DFT results

Formula & Method & Remark & Schottky barrier height for electrons [eV] & Schottky barrier height for holes [eV] \\
\hline
TaC(100)–monolayer MoSSe (S side down) interface & r2SCAN+rVV10 with HSE06 band edges & this method failed a lab check: a barrier's change between two contacts, against spectra & 0.17 & 1.777 \\
IrO2/diamond(100) & r2SCAN with HSE06 band edges & this method failed its lab check & 4.08 & 1.21 \\